r2SCAN gives an O atom (bonded to 2 In and 2 Zn; 2.88 Å from the defect) at interstitial H (charge -1; as H on metal; nearest metals Zn at 1.6 Å, In at 2.0 Å, Zn at 2.3 Å, Zn at 2.8 Å and In at 3.3 Å) in amorphous In-Zn oxide (In:Zn = 1:2) (remark: such values missed their lab check; a learned potential made the glass; usually not the lowest form at this charge) a quadrupole coupling C_Q of ¹⁷O of 4.05 MHz and a field-gradient asymmetry η of 0.08. ωB97M-V/SMD//B3LYP-D4 predicts that the fourth intermediate in the aqueous cleavage of the Si-N bond of SiH2(NH2)-NHSiH3 (a cluster model of hydrogen-rich nitride or polysilazane) by F⁻ (3 further explicit waters, etchant at 1 mol/L, associative path; at this point: adduct) has a Si-N Wiberg bond order (bond to the leaving group) of 0.38, an intrinsic atomic orbital charge on the central Si of 1.36 e and an intrinsic atomic orbital charge on the leaving N of -0.96 e. r2SCAN gives a Ga atom (bonded to 5 O; to 4 O without the defect; 3.23 Å from the defect) at an O vacancy holding one H (charge -1; as H on metal; the missing O was bonded to 3 In and 1 Zn; nearest metals In at 2.2 Å, In at 2.2 Å, Zn at 2.3 Å, In at 2.3 Å and Ga at 3.2 Å) in In-Ga-Zn oxide (amorphous, 4:2:3 metal atomic ratio) (remark: not checked against measurements; a learned potential made the glass; it may ionize in a larger cell; metals trap two of the electrons, and in HSE06 such forms are almost never as stable as charge +1; without the cell's charged background, about 0.2 eV higher per unit of positive charge; with the core hole its sign may differ) an initial-state Ga 1s binding-energy shift (relative to its element's mean in the defect-free film) of -0.16 eV and an initial-state Ga 1s binding-energy shift (relative to the same atom without the defect) of -0.16 eV. harmonic transition-state theory on RPBE//rev-vdW-DF2 gives the reaction Al(hfac)(CH3)2* → Al(hfac)(CH3)* + CH3* on Al-terminated θ-CuAl2(001) (hfac: hexafluoroacetylacetonate) (remark: the barrier may be too low, as DFT didn't follow the whole path) a log10 of the forward rate constant in s⁻¹ (200 °C) of 5.5, a log10 of the forward rate constant in s⁻¹ (300 °C) of 6.8, a log10 of the forward rate constant in s⁻¹ (400 °C) of 7.6, a log10 of the backward rate constant in s⁻¹ (300 °C, per site at unit coverages) of 2.3 and a log10 of the reaction probability per collision from the gas (300 °C) of -8.4. transition-state theory on ωB97M-V//r2SCAN+rVV10 gives the reaction Ru(tmm)(CO)3 → Ru(tmm)(CO)2* + CO (Ru(tmm)(CO)3 = tricarbonyl(trimethylenemethane)ruthenium) at a full inhibitor layer of acetic acid (bound by AcOH + OH* → C2H3O2* + H2O; 5.4 per nm²), less one molecule per cell, on amorphous Al2O3 surface bearing 7.2 OH groups per nm² (1.11 nm² periodic slab, gas held at 10 Pa) (remark: not checked against measurements; from a constrained structure, not a true saddle; one patch of a glass that a learned potential made; the reference layer relaxed to a lower form; the slab has a lower form; with estimated vibrations) a log10 of the rate constant of the reaction from the adsorbed state in s⁻¹ (250 °C) of -15.8. PBEsol gives a 3-atom Rh cluster on Si(111), with one CH3 on each top Si atom (lowest form found, unreacted with the surface) (remark: the same calculation in r2SCAN+rVV10 missed its lab check; may include a change of the surface itself; an atom lies within the surface; includes the cost of raising sunken adatoms to the surface) a binding energy per atom against isolated adatoms (positive if bound) of -2.53 eV. HISS gives molybdenum on a lattice site (MoGe) in diamond-cubic Ge (net magnetization 2 μB (q = 0), 1 μB (q = -1)) (remark: the spin is unsure; this method missed its lab check) a transition level above valence band (0/-1) of 0.97 eV and a transition level below conduction band (0/-1) of 0.10 eV. ωB97M-V//ωB97X-D3(BJ) gives the gas-phase dissociative ionization e⁻ + BCl3(NCMe) → BCl2(NCMe) + Cl⁺ + 2 e⁻ (NCMe: acetonitrile) (remark: not checked against measurements) a thermochemical threshold energy at 0 K of 16.67 eV. PBEsol ΔSCF on r2SCAN+rVV10 geometries gives a C atom (in C6H16NSi; bonded to H, 2 C and N; one of 2 alike) of reacted SiH3(NiPr2) (split into C6H16NSi (on Ga and O) and H (on Zn)) on clean amorphous InGaZnO4 (adsorbed at an areal density of 0.86/nm²) (remark: not checked against measurements; one small patch, and a learned potential made the glass; other products may be lower) a core-level C 1s binding-energy shift (relative to C bonded to H, N and 2 C in gaseous SiH3(NiPr2)) of 0.62 eV. r2SCAN+rVV10 predicts that a surface N atom (bonded to 2 H and Si, and to Hf of the adsorbate; 0.2 Å above the adsorbate-free surface's top heavy atom) beside the adsorbed product of the step N-H* + Hf(OtBu)4 → N-Hf(OtBu)3* + tBuOH on NH2- and NH-covered beta-phase Si3N4(0001) (6.0 and 6.0 per nm², respectively) (adsorbed at an areal density of 0.67/nm²) (remark: the product may have lower forms) has a shortest bond length N-H of 1.01 Å, a longest bond length N-H of 1.02 Å, a bond length N-Si of 1.76 Å and a bond length N-Hf (to the adsorbate) of 2.61 Å. LC-ωPBE-D3(BJ)/SMD//B3LYP-D4 predicts that the aqueous cleavage of the Si-H bond of Si(OSiH3)3-H (a cluster model of silicon's native oxide) by HF with acetic acid (extra explicit H2O: 3, etchant: 1 mol/L, preassociated, mechanism: associative) (remark: this method missed its lab check) has a Gibbs energy of the reactant complex relative to the separated reactants (25 °C) of 32.2 kJ/mol, a Gibbs energy of the first transition state relative to the separated reactants (Si-F forms, 25 °C) of 63.6 kJ/mol, a Gibbs energy of the intermediate relative to the separated reactants (adduct, 25 °C) of 49.8 kJ/mol, a Gibbs energy of the second transition state relative to the separated reactants (Si-H breaks and H transfer, 25 °C) of 82.7 kJ/mol and a Gibbs energy of the product complex relative to the separated reactants (25 °C) of -65.3 kJ/mol. PBEsol + non-self-consistent spin-orbit coupling on rescaled r2SCAN geometries gives a suspended 0.8 nm diameter [110]-oriented nanowire of TaAs [I41md, #109] (periodic Ta7As7 cell of 14 atoms, current parallel to the wire, at 300 K) (remark: not checked against measurements; partly reconstructed from the ideal cut; very sensitive to the Fermi level) a ballistic conductance (Fermi level shifted by -0.2 eV) of 1.53 G₀, a ballistic conductance (Fermi level shifted by -0.1 eV) of 1.28 G₀, a ballistic conductance (Fermi level shifted by +0.1 eV) of 2.14 G₀ and a ballistic conductance (Fermi level shifted by +0.2 eV) of 2.65 G₀. LDA predicts that tetragonal Hf0.5Zr0.5O2:Ti (P42/nmc, Ti at 3.12% of cations) (zero stress, one Zr16Hf15TiO64 special quasirandom structure (SQS)) (remark: not checked against measurements) has a shortest edge of the pseudocubic cell of 5.013 Å, a middle edge of the pseudocubic cell of 5.016 Å and a longest edge of the pseudocubic cell of 5.101 Å. r2SCAN with half a core hole predicts that an O atom (neighbours Ga at 1.88 Å (which has 4 O), Zn at 1.92 Å (4 O), Zn at 1.95 Å (4 O)) in In-Ga-Zn oxide (amorphous, 1:2:1 metal atomic ratio) (no defects, quench #4, broadening = 1 eV, energy calibrated to expt. ZnO peak) (remark: such values missed their lab check; a learned potential made the glass) has an onset of the O K-edge absorption (where the cross-section reaches 0.25 Mb) of 532.17 eV, a centroid of the O K-edge absorption (over 528 to 548 eV) of 539.09 eV, a peak energy of the O K-edge absorption (1st of 2 peaks) of 534.6 eV and a peak energy of the O K-edge absorption (2nd of 2 peaks) of 539.6 eV. r2SCAN gives a Ga atom (bonded to 5 O at 1.85 to 2.24 Å) in amorphous In-Ga-Zn oxide (In:Ga:Zn = 3:2:1) (defect-free, quenched sample 2) (remark: such values missed their lab check; a learned potential made the glass) a quadrupole coupling C_Q of ⁷¹Ga of -13.4 MHz and a field-gradient asymmetry η of 0.40. r2SCAN+rVV10 gives 6-atom Sn nucleus on a Ru(0001) substrate (minimum-energy surface-parallel geometry) a shortest Sn-Sn distance within the cluster of 3.04 Å, a shortest distance to a surface Ru atom of 2.65 Å, a net Bader charge on the cluster of 1.53 e, a net Hirshfeld spin moment on the cluster of 0.0 μB and an adhesion energy against the free cluster frozen in this shape (positive if bound) of 17.30 eV.